a mean-field microkinetic model on optB88-vdW//rev-vdW-DF2 (worse than guessing on published processes) run on thermal ALD of Mo3Si on Si-terminated Mo3Si(110) using MoCl4 and then SiH3CH3, doses: 10 Pa for 2 s then 100 Pa for 10 s, with 5 s purges (remark: this model missed its lab check; saturation is unsure, as dense layers rebuild the surface; self-limited growth, off the film's composition, with solid C favoured; not yet steady) finished: net Mo growth per cycle (100 °C) = 2.0 atoms/nm², net Si growth per cycle (100 °C) = 0.036 atoms/nm²
LAK on r²SCAN geometries run on amorphous oxide with a metal composition of In:Ga:Zn = 2:1:2, O atom (bonded to 1 In, 1 Ga and 1 Zn; 3.34 Å from the defect) at an O vacancy holding two H (charge +2; as one H on metal and a hydroxyl; the missing O was bonded to 2 In, 1 Ga and 1 Zn; nearest metals Zn at 1.9 Å, In at 2.2 Å, Ga at 2.4 Å, In at 2.6 Å and Zn at 3.2 Å) (remark: such values missed their lab check; a learned potential made the glass) finished: quadrupole coupling C_Q of ¹⁷O = 4.15 MHz
PBEsol on r²SCAN geometries run on an extra Mg atom in organosilicate glass (SiCOH) with CH2 as a quarter of its bridges, charge 0, mean over cells' lowest sites (remark: not checked against measurements; the glass is a bond-switching model) finished: solution energy (against bulk Mg) = 0.85 eV, solution energy (against a free Mg atom) = -0.87 eV
harmonic transition-state theory on RPBE//rev-vdW-DF2 run on the reaction Zn(acac)* → Zn* + acac* on Ni(111), acac: acetylacetonate finished: log10 of the forward rate constant in s⁻¹ (200 °C) = -3.6, log10 of the forward rate constant in s⁻¹ (300 °C) = -1.0, log10 of the forward rate constant in s⁻¹ (400 °C) = 0.9, log10 of the backward rate constant in s⁻¹ (300 °C, per site at unit coverages) = 10.0
ωB97M-V//ωB97X-D3(BJ) run on the gas-phase dissociative ionization e⁻ + CH3CF2CH3 → CH3CF2⁺ + CH3 + 2 e⁻, parent molecule: 2,2-difluoropropane finished: thermochemical threshold energy at 0 K = 11.71 eV
optB88-vdW//rev-vdW-DF2 run on Cu(acac)2 adsorbed on Al-terminated θ-CuAl2(001) precovered with 21.9 Cu per nm², 1.83 nm² cell, acac: acetylacetonate (remark: the same calculation in rev-vdW-DF2 missed its lab check on clean surfaces; the surface itself rearranges; the layer rearranges into a lower form than its reference; an adsorbed state may be short-lived; it may split as it lands; the layer is metastable) finished: adsorption energy (negative if bound) = -3.56 eV
rev-vdW-DF2 run on CCHN(a) → CHC(a) + N(a) on NiAl(110)-Al/Ni (remark: not checked against measurements) finished: reaction energy (each species adsorbed separately) = -0.05 eV
HSE06 run on α-quartz SiO2, pair made of C replacing O and a Cu interstitial, charge 0, spin 1/2, about C1 symmetry, nucleus: Si with 3 O at 1.63 to 1.65 Å and 1 C at 1.76 Å, 1.76 Å from the atom with the most spin, mean of 2 alike (remark: the isotropic part lacks core polarization) finished: isotropic ²⁹Si hyperfine coupling a = 36.9 MHz, axial ²⁹Si hyperfine coupling b (A∥ = a + 2b) = -2.83 MHz
rev-vdW-DF2 run on cleavage of chlorine from surface-bound SiCl3I, with SiCl2I and Cl both staying adsorbed, on NbSi2(10-12) terminated by silicon (remark: further bonds break past the saddle) finished: Cl-Si distance in the transition state (breaking bond) = 2.24 Å, magnitude of the transition state's imaginary frequency (rigid slab) = 67 cm-1, net Bader charge on the adsorbate in the transition state = -0.57 e, zero-point correction to the forward barrier = -0.04 eV
scalar-relativistic r²SCAN run on yttrium–lanthanum neutral-atom pair in isolation, lowest electronic state found finished: highest occupied orbital energy (2.4 Å apart) = -2.93 eV
dielectric-dependent range-separated hybrid r²SCAN run on single S atom adsorbed on a free-standing 2H-WS2 monolayer at +2% biaxial strain finished: most stable charge with Fermi level in mid gap = 0.00 e, only stable charge = 0.00 e
ωB97M-V/SMD//B3LYP-D4 with no outer waters run on the aqueous conversion of [Fe(C6H5O7)(H2O)3] (octahedral, sextet, ligand bound by 1 alcohol O and 2 carboxyl O, protonated at carboxyl O) to [Fe(C6H6O7)(OH)(H2O)2] (octahedral, sextet, ligand bound by 1 alcohol OH and 2 carboxyl O, protonated at carboxyl O and coordinated alcohol O), balanced by liquid water; ligand, in any protonation state: citrate (remark: not checked against measurements) finished: standard Gibbs energy change at 25 °C = 13.6 kJ/mol
ωB97M-V/SMD//B3LYP-D4 run on the aqueous cleavage of the Si-N bond of Si(NH2)2F-NH2 (a cluster model of silicon nitride) by water, 3 further explicit waters, in pure water, associative path (remark: this method missed its lab check) finished: electronic energy of the reactant complex relative to the separated reactants = -35.9 kJ/mol, electronic energy of the first transition state relative to the separated reactants (Si-O forms) = -18.4 kJ/mol, electronic energy of the first intermediate relative to the separated reactants (adduct) = -22.1 kJ/mol, electronic energy of the second transition state relative to the separated reactants (3 H transfers) = 10.5 kJ/mol, electronic energy of the second intermediate relative to the separated reactants (adduct) = -90.8 kJ/mol, electronic energy of the third transition state relative to the separated reactants (Si-N breaks) = -63.9 kJ/mol
r²SCAN+rVV10 run on substrate-free ZrO2 film with a thickness of 8 cation layers, cut parallel to the (011) plane of the polar Pca21 crystal, polar axis c, with 1 NH3 taken up on each face per 38 Å² cell (remark: not checked against measurements; it may have no barrier to the lower form; only metastable) finished: mean bond length of OH bound to 2 cations (at the polarization's negative face) = 2.21 Å, mean Bader charge of OH bound to 2 cations (at the polarization's negative face) = -0.71 e
HSE06 (relaxed in HSE06) run on F on O's site in amorphous In-Ga-Zn oxide (In:Ga:Zn = 1:1:4), mean over sites, Fermi level at the conduction band minimum, against ½F2 and ½O2 (remark: a learned potential made the glass; not checked against measurements; some of its traps are shallow in r2SCAN, and may ionise in a larger cell) finished: formation energy (charge -1) = 0.66 eV
ωB97M-V//PBE0-D3(BJ) run on the gas-phase reaction LaCp2Me → LaCp2 + Me (remark: not checked against measurements) finished: bond dissociation enthalpy at 298 K = 273.3 kJ/mol, Gibbs energy of reaction at 298 K and 1 bar = 237 kJ/mol, Gibbs energy of reaction at 500 K and 1 bar = 211 kJ/mol, Gibbs energy of reaction at 700 K and 1 bar = 186 kJ/mol
r²SCAN + T-matrix and Boltzmann transport run on diamond-cubic Ge, Ru substitutional, neutral, 1e20 defects/cm³ (remark: this method missed its lab check) finished: mean phonon-defect scattering rate (0.5 THz) = 0.0086 ns⁻¹, mean phonon-defect scattering rate (1 THz) = 0.16 ns⁻¹, mean phonon-defect scattering rate (1.5 THz) = 1.2 ns⁻¹, mean phonon-defect scattering rate (2 THz) = 18 ns⁻¹, mean phonon-defect scattering rate (3 THz) = 41 ns⁻¹, mean phonon-defect scattering rate (4 THz) = 9.0 ns⁻¹
r2SCAN run on Al on W's site in amorphous W50Si20N30, mean over sites (remark: not checked against measurements; a learned potential made the glass; some hops differ from the host atom's; only 2 sites gave a value; sites were chosen for an easy hop of the host's atom) finished: binding energy to a neighbouring W vacancy (positive if they attract) = 0.29 eV, activation energy of the vacancy hop relative to W's own (barrier difference less binding) = -1.25 eV
HSE06 run on bixbyite In2O3 in Ia-3, F on O's site next to N on O's site, in its lowest form at each charge (remark: not checked against measurements) finished: relaxation volume (charge 0) = 4.2 Å³, slope of the formation energy with tensile biaxial strain in the (001) plane (charge 0, minimum over orientations) = -57 meV/%, slope of the formation energy with tensile biaxial strain in the (001) plane (charge 0, maximum over orientations) = -38 meV/%, slope of the formation energy with tensile strain under uniaxial stress along [110] (charge 0, minimum over orientations) = -25 meV/%, slope of the formation energy with tensile strain under uniaxial stress along [110] (charge 0, maximum over orientations) = -3 meV/%
r2SCAN run on alpha-Al2O3, pair made of F replacing O and a H interstitial, in its lowest form at each charge (remark: not checked against measurements) finished: relaxation volume (charge 0) = 5.5 Å³, slope of the formation energy with tensile biaxial strain in the (001) plane (charge 0) = -176 meV/%, slope of the formation energy with tensile strain under uniaxial stress along [100] (charge 0, minimum over orientations) = -106 meV/%, slope of the formation energy with tensile strain under uniaxial stress along [100] (charge 0, maximum over orientations) = -22 meV/%
r²SCAN+rVV10 run on clean Si(111)-2×2 with adatoms, band of the Si-B stretch of BH3 bonded to Si (mixed with the motion of the slab's own bonds; one mode per cell) at the reacting site after the step B2H6(g) → BH3* + BH3(g) (at an adatom and the nearest rest atom (bare Si and bare Si)), 1.5 nm² cell (remark: the product may have lower forms) finished: mean length of the stretching bonds = 2.016 Å, Cartesian force constant between the bond's two atoms (along the bond) = 7.0 eV/Å², share of the named motion in the band = 71 %
r2SCAN run on ZrSiO4 in I41/amd, Na migration by the interstitial mechanism, path: the lowest for long-range travel along one line, charge +1 (remark: not checked against measurements) finished: lowest principal value of the saddle's elastic dipole less the ground state's orientation average (positive if it expands the crystal) = -1.4 eV, middle principal value of the saddle's elastic dipole less the ground state's orientation average (positive if it expands the crystal) = 1.1 eV, highest principal value of the saddle's elastic dipole less the ground state's orientation average (positive if it expands the crystal) = 2.0 eV
PBEsol run on Nd-doped polar orthorhombic HfO2 (Pca2₁) with Nd on 6.25% of cation sites and charge-compensating vacancies on 1.56% of O sites, stress-free, one quasi-random Hf30Nd2O63 cell, lowest unconstrained path found for polarization reversal in 32 formula units (remark: not checked against measurements) finished: switching barrier = 47.7 meV per formula unit
PBEsol on r²SCAN geometries run on Ta4N3 in No. 139, Cu solute, an ordered alloy, rich limits set by the pure elements or spontaneous vacancies, ignoring other compounds (remark: the same calculation in r2SCAN missed its lab check) finished: equilibrium activation energy of diffusion by Ta vacancies, from its most stable site (Ta-rich) = 4.83 eV, equilibrium activation energy of diffusion by Ta vacancies, from its most stable site (N-rich) = 3.83 eV
ωB97X-D3(BJ) run on intermediate of the gas-phase ligand exchange Ir(EtCp)(chd) + AlH3 → IrH(chd) + AlH2(EtCp), singlet, with both the old and the new bonds; chd: 1,3-cyclohexadiene finished: entropy at 298 K and 1 bar relative to the separated reactants = -164.6 J/(mol K), Ir-Al distance (additional bond between the two reactants) = 2.40 Å, Ir-Al Mayer bond order (additional bond between the two reactants) = 0.62, Ir-H distance (additional bond between the two reactants) = 1.73 Å, Ir-H Mayer bond order (additional bond between the two reactants) = 0.50, total Hirshfeld charge on the first reactant's atoms = -0.11 e
r2SCAN run on ZrO2 (polar orthorhombic, No. 29) doped with Gd on 3.12% of cation sites and F on 1.56% of anion sites, stress-free, one quasi-random Zr31GdO63F cell, uniform polarization reversal through the tetragonal structure (remark: the same calculation in r2SCAN+rVV10 missed its lab check; real films switch at far lower fields) finished: intrinsic coercive field from the path's steepest slope (forward) = 9.7 MV/cm, intrinsic coercive field from the path's steepest slope (backward) = 9.7 MV/cm
r²SCAN+rVV10//rev-vdW-DF2 run on SiH2Cl* -> SiH2* + Cl* on RhSi(011) with the MnP structure, Si-terminated, in the b < a < c setting (remark: not checked against measurements) finished: reaction energy (each species adsorbed separately) = -0.15 eV
LC-ωPBE-D3(BJ)/SMD//B3LYP-D4 run on aqueous-phase reaction of two molecules of HF with the low-k SiCOH model cluster SiF3–CH3 that breaks the Si–C bond, 3 further explicit waters, etchant at 1 mol/L, its parts already together, associative path (remark: this method missed its lab check) finished: Gibbs energy of the reactant complex relative to the separated reactants (25 °C) = 30.3 kJ/mol, Gibbs energy of the first transition state relative to the separated reactants (Si-F forms and H transfer, 25 °C) = 47.3 kJ/mol, Gibbs energy of the intermediate relative to the separated reactants (adduct, 25 °C) = 39.9 kJ/mol, Gibbs energy of the second transition state relative to the separated reactants (Si-F forms, Si-C breaks and H transfer, 25 °C) = 143.7 kJ/mol, Gibbs energy of the product complex relative to the separated reactants (25 °C) = -80.3 kJ/mol
harmonic transition-state theory on RPBE//rev-vdW-DF2 run on elementary step Al(C2H5)2* + TaI5* → Al(C2H5)2I* + TaI4* on Al-terminated Al3Ta(110) (remark: a lower minimum lies just before the saddle; further bonds break past the saddle) finished: log10 of the forward rate constant in s⁻¹ (200 °C, per site at unit coverages) = 9.9, log10 of the forward rate constant in s⁻¹ (300 °C, per site at unit coverages) = 10.2, log10 of the forward rate constant in s⁻¹ (400 °C, per site at unit coverages) = 10.3
r2SCAN run on Ge (Fd-3m) with P on 1.56% of the Ge sites (6.8×10²⁰ cm⁻³), periodic array of neutral dopants, at the undoped r2SCAN lattice, no spin-orbit coupling, conduction band edge taken at L (remark: the same calculation in HSE06 missed its lab check; the sampled k-points may miss some valleys) finished: rise of the absorption edge (undoped host with as many electrons in jellium) = 0.498 eV, optical effective mass (undoped host with as many electrons in jellium) = 0.167 m_e, unscreened plasma energy (undoped host with as many electrons in jellium) = 2.38 eV
transition-state theory on optB88-vdW//r²SCAN+rVV10 run on amorphous TiO2 film surface with an areal OH density of 4.1/nm², reaction O-H* + Hf(MeCp)2Me2 → O-Hf(MeCp)2Me* + CH4 (Hf(MeCp)2Me2 = dimethylbis(methylcyclopentadienyl)hafnium), 1.46 nm² cell, gas at 10 Pa (remark: r2SCAN+rVV10 missed its lab check on sticking probabilities; one patch of a glass that a learned potential made) finished: log10 of the net rate per site in s⁻¹, ignoring competing reactions (150 °C) = 4.1, log10 of the net rate per site in s⁻¹, ignoring competing reactions (250 °C) = 4.1, log10 of the net rate per site in s⁻¹, ignoring competing reactions (350 °C) = 4.0, log10 of the net rate per site in s⁻¹, ignoring competing reactions (450 °C) = 4.0
optB88-vdW//rev-vdW-DF2 run on surface reaction Zn(C2H5)2F(ads) + MoF4(ads) → Mo(C2H5)F4(ads) + Zn(C2H5)F(ads) on Mo(110) (remark: the same calculation in rev-vdW-DF2 missed its lab check; a bond is so stretched that an adsorbate may be little more than its pieces; the barrier may be far too high, as the path may not begin at the reactant's lowest pose; only an estimate, as no saddle converged) finished: activation barrier from the separately adsorbed reactants = 1.20 eV